Simulation summary

Formula  System  Method  Remark  Result
cubic ZnS  Ti interstitial (Ti$_{\mathrm{i}}$), using elemental reference phases for the atomic chemical potentials  rev-vdW-DF2 with HSE06 band edges  a lower state may be missing; not checked against measurements  ΔH$_{f}$ (E$_{F}$ = E$_{VBM}$ + E$_{g}$/2) 1.97 eV; q minimizing the formation energy E$_{f}$(q) at E$_{F}$ = E$_{g}$/2 above the VBM 2 e
bare (111)-oriented rhodium surface  ordered monolayer of the thiol C6H5F9S (R-SH → RS* + ½ H2, R = 1H,1H,2H,2H-perfluorohexyl), 3.22 molecules/nm², 2 per cell  rev-vdW-DF2  this kind of calculation missed its lab check  adlayer thickness from the outermost atom of the uncoated surface to that of the adsorbates, disregarding hydrogen 8.4 Å